Computed values

| formula | space group | method | result |
|---|---|---|---|
| BaAg2Si2 | I4/mmm | PET-OMAD-S (machine-learned potential) | single-crystal elastic constant C44 52.57 GPa; Poisson's ratio (Voigt–Reuss–Hill average) 0.263; aggregate compressional wave velocity V_P 4.411 km s⁻¹; polycrystalline shear wave velocity 2.503 km s⁻¹; Debye temperature derived from elastic moduli 300.7 K |
| Mg2Ru2P | P4/mbm | PET-OMat-S (machine-learned potential) | single-crystal elastic constant C44 39.68 GPa; Poisson's ratio (Voigt–Reuss–Hill average) 0.323; aggregate compressional wave velocity V_P 5.804 km s⁻¹; polycrystalline shear wave velocity 2.966 km s⁻¹; Debye temperature derived from elastic moduli 392.7 K |
| HfNi6Sb | P4/mmm | PET-OMat-S (machine-learned potential) | single-crystal elastic constant C44 91.78 GPa; Poisson's ratio (Voigt–Reuss–Hill average) 0.303; aggregate compressional wave velocity V_P 5.125 km s⁻¹; polycrystalline shear wave velocity 2.723 km s⁻¹; Debye temperature derived from elastic moduli 386.6 K |
| Sc3PdGa5 | P-62m | PET-OMat-S (machine-learned potential) | single-crystal elastic constant C44 73.73 GPa; Poisson's ratio (Voigt–Reuss–Hill average) 0.233; aggregate compressional wave velocity V_P 5.297 km s⁻¹; polycrystalline shear wave velocity 3.127 km s⁻¹; Debye temperature derived from elastic moduli 394.8 K |
| ScPdAs | F-43m | DFT-r2SCAN | single-crystal elastic constant C44 59.67 GPa; Poisson's ratio (Voigt–Reuss–Hill average) 0.340; aggregate compressional wave velocity V_P 5.138 km s⁻¹; polycrystalline shear wave velocity 2.530 km s⁻¹; Debye temperature derived from elastic moduli 317.2 K |
| Sc5Co4Pt | P4/mmm | PET-OMat-S (machine-learned potential) | single-crystal elastic constant C44 53.40 GPa; Poisson's ratio (Voigt–Reuss–Hill average) 0.325; aggregate compressional wave velocity V_P 5.080 km s⁻¹; polycrystalline shear wave velocity 2.589 km s⁻¹; Debye temperature derived from elastic moduli 344.1 K |
| HfZr2MoN4 | I4/mmm | PET-OMat-S (machine-learned potential) | single-crystal elastic constant C44 60.16 GPa; Poisson's ratio (Voigt–Reuss–Hill average) 0.329; aggregate compressional wave velocity V_P 6.457 km s⁻¹; polycrystalline shear wave velocity 3.259 km s⁻¹; Debye temperature derived from elastic moduli 481.7 K |
| Zn3Hg3Se5Te | P3m1 | Stillinger-Weber (force field) | single-crystal elastic constant C44 18.27 GPa; Poisson's ratio (Voigt–Reuss–Hill average) 0.337; aggregate compressional wave velocity V_P 3.551 km s⁻¹; polycrystalline shear wave velocity 1.760 km s⁻¹; Debye temperature derived from elastic moduli 198.4 K |
| In4AlSb5 | R3m | PET-OMAD-S (machine-learned potential) | single-crystal elastic constant C44 18.99 GPa; Poisson's ratio (Voigt–Reuss–Hill average) 0.281; Vickers hardness predicted by an empirical model 3.262 GPa; aggregate compressional wave velocity V_P 3.613 km s⁻¹; polycrystalline shear wave velocity 1.994 km s⁻¹; Debye temperature derived from elastic moduli 205.3 K |
| Hf2WRu | P4/mmm | SevenNet-l3i5 (machine-learned potential) | single-crystal elastic constant C44 28.14 GPa; Poisson's ratio (Voigt–Reuss–Hill average) 0.404; aggregate compressional wave velocity V_P 3.776 km s⁻¹; polycrystalline shear wave velocity 1.517 km s⁻¹; Debye temperature derived from elastic moduli 196.1 K |
| MgZn2SeTe2 | P3m1 | PET-OMat-S+D3(BJ) (machine-learned potential) | single-crystal elastic constant C44 14.92 GPa; Poisson's ratio (Voigt–Reuss–Hill average) 0.328; aggregate compressional wave velocity V_P 3.785 km s⁻¹; polycrystalline shear wave velocity 1.916 km s⁻¹; Debye temperature derived from elastic moduli 211.3 K |
| TiNbAl2 | P4/mmm | PET-OMAD-S (machine-learned potential) | single-crystal elastic constant C44 113.1 GPa; Poisson's ratio (Voigt–Reuss–Hill average) 0.276 |
| Na2AgCuSe2 | P-6m2 | DFT-PBEsol | single-crystal elastic constant C44 12.01 GPa; Poisson's ratio (Voigt–Reuss–Hill average) 0.313; aggregate compressional wave velocity V_P 3.523 km s⁻¹; polycrystalline shear wave velocity 1.837 km s⁻¹; Debye temperature derived from elastic moduli 221.4 K |
| Y2Rh3Al | R-3m | PET-OMat-S (machine-learned potential) | single-crystal elastic constant C44 28.63 GPa; Poisson's ratio (Voigt–Reuss–Hill average) 0.320; aggregate compressional wave velocity V_P 4.904 km s⁻¹; polycrystalline shear wave velocity 2.521 km s⁻¹; Debye temperature derived from elastic moduli 320.3 K |
| Al2S2Se | I41md | PET-OMAD-S (machine-learned potential) | single-crystal elastic constant C44 22.58 GPa; Poisson's ratio (Voigt–Reuss–Hill average) 0.205; aggregate compressional wave velocity V_P 4.567 km s⁻¹; polycrystalline shear wave velocity 2.781 km s⁻¹; Debye temperature derived from elastic moduli 316.8 K |
| CuIn3P2Se2 | P-4m2 | DFT (LDA) | single-crystal elastic constant C44 38.02 GPa; Poisson's ratio (Voigt–Reuss–Hill average) 0.324; aggregate compressional wave velocity V_P 4.461 km s⁻¹; polycrystalline shear wave velocity 2.276 km s⁻¹; Debye temperature derived from elastic moduli 263.3 K |